Computed values

Compound & Symmetry & Case & Theory & Remark & Calculated band gap [eV] & measured \\
\hline
NaBiTe2 & I41/amd, #141 & +6.75% shear deformation between [110] and [001] & HSE06 & doubtful: the cells may differ in a second way, such as a distortion that only some of them made, so their differences needn't come from the stated change & 0.95 & - \\
WS2 (tungsten disulphide) & P63/mmc, #194 & under biaxial strain of -2% in the (0001) plane & r2SCAN & - & 1.03 & unstrained WS2 (P63/mmc): band gap = 1.35 eV (indirect) \\
cubic Ba2BiSbO6 & - & under biaxial strain of +1.2% in the (001) plane & HSE06@PBE & - & 2.61 & - \\
GaAlN2 & P3m1, #156 & uniaxial ε_[11-20] = -2.25%, ε_⊥ = 0 & HSE06@PBE & - & 4.45 & - \\
TaTiC2 & P63mc, #186 & 5 GPa & PBEsol & - & 0.00 & - \\
LaLuAl2O6 & R32 & +1.2% biaxial strain in the (0001) plane & HSE06@PBE & doubtful: the result may have an error that comes from the set-up or the analysis & 7.05 & - \\
Cd7Sn & P4/mmm, #123 & +4.5% shear deformation between [001] and [100] & SCAN & - & 0.00 & - \\
Cd5Se2Te3 & I-4m2, #119 & 3 GPa & PBEsol & - & 0.74 & CdSe0.4Te0.6 (alloy) at ambient pressure: band gap = 1.32 eV (minimum of gap versus composition) \\
GaB2As2P & Amm2, #38 & - & r2SCAN & - & 0.26 & - \\
MnS (manganese monosulfide) & R-3m, #166 & under biaxial strain of -2.4% in the (0001) plane & PBE+U & - & 1.82 & - \\
CsPbI2Br & Pmmm & started as Pmmm & HSE03 & - & 2.64 & - \\
MoSSe & - & freestanding sheet & HSE03 & - & 0.00 & - \\